First-principles data

Task: estimate the r²SCAN+rVV10 result for LiI7 in P-1.
Answer: n(I 5p) per atom summed over filled states 5.1 and occupied I 5p band center relative to the valence band maximum -1.88 eV

Q: What does r²SCAN give for Sr3Pd8Ag in R3m?
A: The n(Pd 4d) per atom summed over filled states is 9.5, the Pd 4d-band center vs. EF (occupied states) is -2.50 eV, the n(Ag 4d) per atom summed over filled states is 9.9 and the Ag 4d-band center vs. EF (occupied states) is -4.35 eV.

Task: estimate the r²SCAN result for AgCd₂GaO₄ in I4̄2m.
Answer: n(Ag 4d) per atom summed over filled states 9.9, Ag 4d-band center vs. EF (occupied states) -1.92 eV, n(Cd 4d) per atom summed over filled states 9.9, Cd 4d-band center vs. EF (occupied states) -7.13 eV, n(Ga 4s) per atom summed over filled states 0.5 and Ga 4s-band center vs. EF (occupied states) -5.92 eV

Task: estimate the r²SCAN result for LaAg2GaAl in P4/nmm.
Answer: n(La 5d) per atom summed over filled states 2.1, La 5d-band center vs. EF (occupied states) -1.98 eV, n(La 4f) per atom summed over filled states 0.1, La 4f-band center vs. EF (occupied states) -1.58 eV, n(Ag 4d) per atom summed over filled states 9.7 and Ag 4d-band center vs. EF (occupied states) -5.37 eV

Task: estimate the r²SCAN result for NpAu2Si2 in I4/mmm.
Answer: n(Si 3p) per atom summed over filled states 3.0 and Si 3p-band center vs. EF (occupied states) -4.12 eV

Task: estimate the r²SCAN+rVV10 result for Cs₂FeCrS₄ in Fddd.
Answer: n(S 3p) per atom summed over filled states 4.8 and occupied S 3p band center relative to the valence band maximum -2.97 eV

Q: What does r²SCAN give for Y₂AuAs in Cmcm?
A: The n(Y 4d) per atom summed over filled states is 2.0, the n(Au 5d) per atom summed over filled states is 9.6, the Au 5d-band center vs. EF (occupied states) is -4.99 eV, the n(As 4s) per atom summed over filled states is 1.5, the As 4s-band center vs. EF (occupied states) is -10.75 eV and the n(As 4p) per atom summed over filled states is 4.0.

Task: estimate the r²SCAN result for CoS2 in Pnma.
Answer: n(Co 3d) per atom summed over filled states 7.7, occupied Co 3d band center relative to the valence band maximum -2.57 eV, n(S 3p) per atom summed over filled states 4.3 and occupied S 3p band center relative to the valence band maximum -4.62 eV